First-principles data

compound  system  functional  d_min(Hf_ads-Ni_surf) [Å]  d_min(N_ads-Ni_surf) [Å]  largest adsorption-induced change in Hf-N bond length [Å]  largest adsorption-induced change in C-H bond length [Å]  largest adsorption-induced change in C-N bond length [Å]
Hf precursor TDMAH adsorbed on a bare (100)-oriented Ni substrate  associative (non-dissociative) adsorption at 1.04 nm⁻²  r2SCAN+rVV10  2.56  2.01  0.189  0.033  0.024